First-principles data

MgOsSi in P4/nmm / GGA-PBE / net spin moment: 0.00 μB/atom
Ba4Cl2O3 in P-62m / r2SCAN+rVV10 / net spin moment: 0.00 μB/atom
Ge4Os2PaY in Immm / r²SCAN (remark: the magnetic order is undecided) / net spin moment: 0.00 μB/atom
Cd5SrZn2 in Immm / r²SCAN / net spin moment: 0.00 μB/atom
CaRh in Pm-3m / r²SCAN / net spin moment: 0.00 μB/atom
Hg3OI in P-1 / r2SCAN+rVV10 / net spin moment: 0.00 μB/atom
LaAlGeH in P3m1 / GGA-PBEsol / net spin moment: 0.00 μB/atom
F6GaNaRb2 in Fm-3m / r²SCAN / net spin moment: 0.00 μB/atom
Y20Al19B18 in P321 / r²SCAN / net spin moment: 0.00 μB/atom
CaS4Sc2 in C2/m / r²SCAN / net spin moment: 0.00 μB/atom
NaHgPO4 in Cmcm / r²SCAN / net spin moment: 0.00 μB/atom
HLiRh in P4/mmm / vdW-DF-cx / net spin moment: 0.00 μB/atom